DFT results

polar o-ZrO₂ with 6.25% of the cations replaced by Nd and 1.56% of the O sites left vacant as compensation, (111) film at 0% biaxial strain, one quasi-random Zr30Nd2O63 cell, uniform polarization reversal through the tetragonal structure
functional: r2SCAN meta-GGA
remark: the same calculation in r2SCAN+rVV10 missed its lab check; real films switch at far lower fields
intrinsic Ec from the steepest slope of the path (forward): 7.2 MV/cm
intrinsic coercive field from max. dE/dP along the path, backward switching: 10.7 MV/cm

monoclinic gallium oxide, defect pair of the gallium vacancy and a nitrogen-for-oxygen substitution, on the Ga site with 4 O neighbours at a mean 1.84 Å and the O site with 3 Ga neighbours at a mean 1.87 Å, net spin 1 μB at charge -1 and 0 μB at charge -2, in a metastable form at charge -2
functional: r2SCAN meta-GGA
remark: one charge is never the lowest (negative U); a lower electronic state was found; the host also self-traps holes; such energies were too low in their lab check
vertical luminescence energy for valence-band hole capture, initial defect charge -2: 1.36 eV

Cl at the bcc W Σ5 (310)[001] symmetric tilt GB, one solute atom per 0.79 nm²
functional: r2SCAN meta-GGA
remark: not checked against measurements
ΔE_seg,FS from substitutional bulk W, solute in as-cleaved position, negative if bound: -7.52 eV

rutile TiO₂ (110) with no adsorbates, reaction H2S → SH* + H* (dissociative adsorption), 1.15 nm² cell
functional: HSE06-D3(BJ)//r2SCAN+rVV10
remark: not checked against measurements; sensitive to the slab's thickness
E_ads before reaction (negative = bound): -0.90 eV
energy of the product relative to the separated reactants: -1.15 eV